In₂GeGa₂Te₅ (Cm), Pb(Ga) defect (site 2 of 2), 1 in every 6 substituted by LDA => DOS near EF (about ±0.4 eV) 0.341 states/eV per atom
Mg₂ZnSSe₂ (Cmc2₁) by DD-PBE0 => theoretical max. energy gap near EF 3.996 eV, theoretical E_LUMO − E_HOMO 3.996 eV
LaPdAl₁₁ (C2/m), Ni(Pd) defect, 1 in every 4 substituted by PET-OMat-S (machine-learned potential) => substitution energy 0.61 eV
Ti₄Pt₃ (R-3), Mo(Ti) defect (site 2 of 3), 1 in every 16 substituted by r2SCAN => substitution energy 0.17 eV
ZrIr₂Cu (P4/mmm), neutral V(Cu) defect, 32-atom supercell, elemental reference states by r2SCAN+SOC => defect formation enthalpy ΔHf 1.89 eV
Fe8Co (I4/mmm) by r2SCAN => DOS near EF (about ±0.2 eV) 0.636 states/eV per atom, electron spin polarization in an energy window around EF -60.28 %, largest local spin magnetic moment μ_spin 2.851 μB
CdZn₄Te₅ (Cm), (010) facet, film 4.3 angstroms in thickness by r2SCAN => theoretical Eg (direct) 2.744 eV
CsHO (Pnma), (110) facet, film 9.2 angstroms in thickness by WC (remark: doubtful) => theoretical Eg (direct) 3.495 eV
LaRuFeSi₂ (I-4m2), Zr(La) defect, 1 in every 5 substituted by HSE06 => DOS near EF (about ±0.4 eV) 0.396 states/eV per atom
CoPtCu₂ (P4mm), (110) facet, film 3.8 angstroms in thickness by PBEsol => magnetization M 0.56 μ_B/atom
wurtzite-stannite Cu₂HgSiSe₄, Sb(Hg) defect, 1 in every 4 substituted by r2SCAN => substitution energy 1.66 eV
CsRbAu₂ (Amm2), (010) facet, film 12.3 angstroms in thickness by r2SCAN => γ_surf 0.37 J/m^2